Computed values

BaSrIn2P2 in P-3m1, on the lattice of BaSrAg2P2 / DFT (LDA) / density of states within about 0.2 eV of the Fermi level: 0.307 states/eV per atom
intermetallic MgAg5Zn2 in I4/mmm / DFT (LDA) (remark: doubtful: the k-mesh, or the interpolation on it, may be too coarse) / density of states within about 0.2 eV of the Fermi level: 0.297 states/eV per atom
CaAu4Bi4 in I4/m / HSEsol / density of states within about 0.2 eV of the Fermi level: 0.283 states/eV per atom
intermetallic FeNi4 in I4/m / BEEF-vdW / density of states within about 0.2 eV of the Fermi level: 1.261 states/eV per atom / spin polarisation near the Fermi level: -74.06 % / largest spin moment on one atom: 2.727 μB
intermetallic BaAu2 in P6/mmm, using the BaGe2 cell parameters / SOGGA11 / density of states within about 0.2 eV of the Fermi level: 0.499 states/eV per atom / shear modulus (Hill average): 6.79 GPa / Young's modulus (Hill average): 19.48 GPa / elastic constant C11: 101.4 GPa / elastic constant C12: 99.46 GPa / elastic constant C13: 22.78 GPa
La2PdCuSi4 in Amm2, on the lattice of La2NiCuSi4 / MS-B86bl / density of states within about 0.2 eV of the Fermi level: 0.268 states/eV per atom
Ca2RhZnO6 in C2/m, at 5 GPa / DFT-PBEsol / density of states within about 0.2 eV of the Fermi level: 0.449 states/eV per atom / spin polarisation near the Fermi level: -10.92 % / largest spin moment on one atom: 1.162 μB
MgRh6Pt in C2/m, at 2.5 GPa / DFT-PBEsol / density of states within about 0.2 eV of the Fermi level: 1.155 states/eV per atom
B1 P1 Zr2 in Cmcm / DFT-PBEsol / density of states within about 0.2 eV of the Fermi level: 0.365 states/eV per atom / shear modulus (Hill average): 71.77 GPa / Young's modulus (Hill average): 181.8 GPa / Poisson's ratio (Hill average): 0.267 / longitudinal speed of sound in a polycrystal: 6.223 km/s / transverse speed of sound in a polycrystal: 3.511 km/s
intermetallic Mo4IrRhNi2 in P4/mmm / HSEsol / density of states within about 0.2 eV of the Fermi level: 0.487 states/eV per atom / shear modulus (Hill average): 138.3 GPa / Young's modulus (Hill average): 361.6 GPa / elastic constant C11: 411.1 GPa / elastic constant C12: 303.2 GPa / elastic constant C13: 228.3 GPa
intermetallic TaPtCoZn in F-43m / DFT-r2SCAN (remark: not the ground state) / density of states within about 0.2 eV of the Fermi level: 0.190 states/eV per atom / mean Fermi velocity: 3.712 10⁵ m/s / spin polarisation near the Fermi level: 64.49 % / shear modulus (Hill average): 71.79 GPa / Young's modulus (Hill average): 193.2 GPa / elastic constant C11: 247.4 GPa
intermetallic Sc4AgNi2Cd in R-3m / DFT-HSE06 / density of states within about 0.2 eV of the Fermi level: 0.558 states/eV per atom
BeCu4S5 (beryllium copper sulfide) in R3m, (11-20) biaxial strain, ε = +1% / TM / density of states within about 0.2 eV of the Fermi level: 0.656 states/eV per atom
Hf5ZrSe3 in R3 / DFT (LDA) / density of states within about 0.2 eV of the Fermi level: 0.320 states/eV per atom
ordered FrCuBr1.5Cl1.5 in R-3m / DFT-r2SCAN / density of states within about 0.2 eV of the Fermi level: 0.354 states/eV per atom
intermetallic MnFe2PtCo2 in Cmmm / DFT-PBEsol (remark: doubtful: the cells may differ in a second way, such as a distortion that only some of them made, so their differences needn't come from the stated change) / density of states within about 0.2 eV of the Fermi level: 0.878 states/eV per atom / spin polarisation near the Fermi level: -60.90 % / largest spin moment on one atom: 3.313 μB